Formula; Space group; Case; Theory; Remark; Result
amorphous indium gallium zinc oxide with an atomic ratio of In:Ga:Zn = 2:1:2; -; O atom (bonded to 1 Ga and 2 Zn at 1.84 to 1.99 Å), quenched structure 6, no defects; r2SCAN with semicore states; "such values missed their lab check; a learned potential made the glass"; oxygen-17 quadrupolar coupling C_Q 3.74 MHz
sulfur segregated at the Ru(0001)∥TiN(001) coincidence interface; -; 1 solute per 1.01 nm², 16:11 surface unit cell match, twist angle 4.3°, TiN strain 3.1% and -0.2%; DFT-PBEsol; "not checked against measurements; an idealized interface, with no sites tried inside the TiN"; E_seg at the most favorable segregation site, relative to a substitutional site in bulk Ru (negative if bound) -2.45 eV
Si; -; substitutional nickel (Ni_Si), charge state -1, 1 unpaired electron; HSE06 (partly with r2SCAN force constants) + T-matrix; "not checked against measurements; leaves out scattering by the defect's spin or reorientation; rough, as its electronic state depends on the k-points"; first (lowest) phonon-scattering resonance frequency, from phase shifts, whether sharp or broad 1.3 THz
monoclinic Ga1 In1 O4 Zn1; P2/m; vacancy–tungsten defect pair (V_Ga–W_In), ordered cation arrangement, at the In site with 6 O nearest neighbours, mean distance 2.19 Å, net magnetization 1 μB in charge state +1 and 0 μB in charge state 0, metastable structure in charge state +1; DFT-HSE06; the same atoms are lower as another defect; "ε(+1/0) − Ev 0.89 eV; Ec − ε(+1/0) 2.13 eV"
amorphous SiO2 with 4.1 OH per nm²; -; "reaction O-Si(NCO)3* + H2O → O-Si(NCO)2(OH)* + HNCO (co-reactant's ligand exchange; following O-H* + Si(NCO)4 → O-Si(NCO)3* + HNCO; the grafted Si is bonded to one O of the surface), 1.45 nm² cell"; transition-state theory on rev-vdW-DF2//r2SCAN+rVV10; "r2SCAN+rVV10 missed its lab check on barriers; a higher saddle may lie on the way; one patch of a glass that a learned potential made"; "lg(k/s⁻¹) for passage over the barrier from the adsorbed state at 300 °C 5.5; lg(k/s⁻¹) for passage over the barrier from the adsorbed state at 400 °C 6.2"
Si2CN4; Aea2; Nb on Si's site; DFT-r2SCAN; -; "nearest-neighbour Nb–N distance, charge state -2 1.91 Å; off-centre displacement of the Nb atom at charge -2 0.79 Å"
polar orthorhombic (Pca21) Hf0.5Zr0.5O2; -; (101) film at +3% biaxial strain, one quasi-random Hf16Zr16O64 cell, uniform polarization reversal with oxygen crossing the cation planes, through Pbcm; DFT (LDA); not checked against measurements; "transition-state energy for polarization switching, relative to the initial polar state 195.2 meV per formula unit; half of the polarisation reversal 2P_s along the c-axis 72.1 μC/cm2"
pristine α-Al2O3(1-102); -; "N atom (bonded to 2 H and C, and to Al of the surface; donating an H bond to O) of intact adsorbed aniline, adsorbed at an areal density of 0.82/nm²"; HSE06 ΔSCF on r2SCAN+rVV10 geometries; not checked against measurements; N 1s core-electron binding energy shift ΔCEBE relative to N with 2 H and C as bonded neighbours in aniline vapour 0.62 eV
interstitial Ni in low-density vitreous SiO2; -; net charge +2, Fermi energy at midgap, cell average over ground-state sites; r2SCAN+rVV10 on r2SCAN geometries; "not checked against measurements; the glass is a bond-switching model"; "formation energy in the Ni-rich limit (bulk Ni reference) 4.31 eV; dissolution energy with respect to a free Ni atom -0.53 eV"
baddeleyite (ZrO2); -; chlorine–aluminum defect pair (Cl_O–Al_Zr), charge -1, spin 1/2, on the O site with 3 Zr at a mean 2.09 Å, about C1 symmetry, nucleus: Zr with 7 O at 2.05 to 2.30 Å, 3.29 Å from the atom with the most spin; r2SCAN on HSE06 geometries; not checked against measurements; ⁹¹Zr nuclear quadrupole coupling constant (NQCC) -21.8 MHz
cubic ordered In0.25Al0.75As; P-43m; interstitial iron (Fe_i), ordered alloy, at the chemical-potential limit that minimizes the defect formation energy, μ_Fe = 0 eV referenced to the element; r2SCAN with HSE06 band edges; "a lower state may be missing; not checked against measurements"; "formation energy (charge +2, Fermi level at VBM) 0.64 eV; formation energy (charge +1, Fermi level at VBM) 1.22 eV; formation energy (charge 0, Fermi level at VBM) 2.62 eV; formation energy (charge -1, Fermi level at VBM) 5.06 eV; formation energy (charge -2, Fermi level at VBM) 7.44 eV; defect formation enthalpy with the Fermi energy at midgap 2.29 eV"
oxygen vacancy with 2 incorporated fluorine atoms near the interface of monoclinic HfO2(001) on amorphous SiO2; -; distance from interface 1 into the amorphous SiO2: 0.6 Å; DFT-r2SCAN; "one site in one model; a metastable level in HSE06; involves a charge at which the stack's own anions bond to each other; the same calculation in HSE06 missed its lab check"; Et − EV (+2/+1, m-HfO2) 0.20 eV